ωB97M-V with measured sublimation enthalpies predicts that the reaction RuOF4(g) + 3 H2(g) → Ru(s) + H2O(g) + 4 HF(g) (remark: this method missed its lab check) has an enthalpy change of the reaction at 298 K of -6.59 eV.